First-principles data

We ran r²SCAN on an O atom (bonded to 2 In and 1 Ga; 2.29 Å from the defect) at an O vacancy (charge +2; the missing O was bonded to 3 In and 1 Zn; nearest metals In at 2.2 Å, In at 2.3 Å, In at 2.6 Å, Zn at 2.7 Å and Ga at 3.1 Å) in amorphous InGaZnO4 (cooled at 3 K/ps) (remark: such values missed their lab check; a learned potential made the glass) and found that its ¹⁷O quadrupolar coupling constant C_Q is 5.93 MHz and its electric field gradient asymmetry parameter is 0.40.